Simulation summary

crystal, space group, system, experiment, method, lattice constant c [Å], density [g/cm³], mean distance to the nearest neighbour [Å], shortest distance from Sb to its first shell of neighbours [Å], longest distance from Sb to its first shell of neighbours [Å], strain normal to the (10-10) plane [%]
rhombohedral Sb, "R-3m, #166", +1% biaxial strain in the (10-10) plane, "unstrained Sb (A7, R-3m): a = 4.301, c = 11.222 Å (hexagonal axes); unstrained Sb (antimony, A7 (arsenic type), R-3m): density = 6.7 g/cm³", DFT (PBEsol), 11.18, 6.699, 2.915, 2.915, 3.332, -0.745